According to r2SCAN+rVV10 with HSE06 band edges, carbon at the oxygen position in PdSeO3 [No. 12] (4i site at (0.11, 0, 0.87), in equilibrium with the host's decomposition products) has a formation energy (E_F = E_g/2) of 4.61 eV. At the r2SCAN meta-GGA level, a hole trapped by its own lattice distortion in CsTaB2O6 [No. 31] shows an E_ST of 1.06 eV, a level position above the VBM of 2.61 eV, a structural distortion energy ΔE_dist of 1.55 eV and a migration barrier of 0.61 eV. According to r2SCAN+rVV10, the (1 0 1) surface of chalcopyrite CdGeAs2 (top layer half a plane of As, then Cd, from the bulk band edges) has an electron affinity χ of 4.43 eV. According to r2SCAN meta-GGA, the (0 0 1) surface of PrRu2P2 [No. 139] (top layer P, then 2 Ru) has a vacuum work function of 5.01 eV. According to HSE06 hybrid DFT, the (0 0 1) surface of LiAlCl4 [No. 14] (top layer 2 Cl, then Li, from the bulk band edges) has an E_vac − E_VBM of 8.91 eV. According to r2SCAN meta-GGA, the (11-20) surface of PuRu3B2 [P6/mmm] (ending in half a plane of Ru over PuRuB2) has an out-of-plane displacement of outer ruthenium atoms (positive away from the slab centre) of -0.20 Å. At the r2SCAN meta-GGA level, the (1 1 0) surface of ZnSc2Se4 [No. 227] (top layer half a plane of ScSe2, then ZnScSe2, from the bulk band edges) shows an electron affinity χ of 5.42 eV. At the r2SCAN meta-GGA level, the (1 0 1) surface of Rh2MnSb [No. 139] (top layer half a plane of Mn, then Rh) shows a directionally averaged tensile surface stress of 1.0 N/m. At the r2SCAN meta-GGA level, the (0 1 0) surface of BaAg2CuV2O8 [No. 2] (top layer O, then O, Ag and AgVO) shows an on-site magnetic moment μ of the outermost Cu atoms of 0.64 Bohr magnetons. According to r2SCAN meta-GGA, the (0 0 1) surface of PbBiVO5 [No. 12] (top layer O, then V, from the bulk band edges) has an electron affinity χ of 4.80 eV. According to r2SCAN+rVV10 with HSE06 band edges, a tellurium antisite on the germanium site in ordered GeTe0.5Se0.5 [No. 160] (3a position with (x, y, z) = (0, 0, 0.17)) (remark: further charges may be stable) has a trap level E_t − E_v (0/−2) of 0.22 eV and a trap depth E_c − E_t (0/−2) of 0.23 eV. At the DD-RSH-CAM level, tin at the indium position in ordered CuIn0.5Al0.5Se2 [No. 82] shows a trap level E_t − E_v (+1/0) of 1.49 eV, a trap depth E_c − E_t (+1/0) of 0.54 eV, a trap level E_t − E_v (0/−1) of 1.80 eV and a trap depth E_c − E_t (0/−1) of 0.24 eV. According to r2SCAN meta-GGA, a random alloy of Cr0.75Mn0.25Au4 [I4/m] has an E_form of -0.11 eV per atom. At the r2SCAN with HSE06 band edges level, manganese at the copper position in ordered CuGa0.5Al0.5SeS [No. 5] (2a position with (x, y, z) = (0, 0, 0)) shows a trap level E_t − E_v (+1/0) of 2.13 eV and a trap depth E_c − E_t (+1/0) of 0.04 eV. According to r2SCAN with HSE06 band edges, iron at the rhodium position in RhF3 [No. 167] (growth conditions giving the lowest defect formation energy) has a formation energy (E_F = E_g/2) of 0.21 eV. According to r2SCAN meta-GGA, the (01-12) surface of W6Fe7 [R-3m] (ending in W2Fe2 over Fe) has an on-site magnetic moment μ of the outermost Fe atoms of 2.93 Bohr magnetons.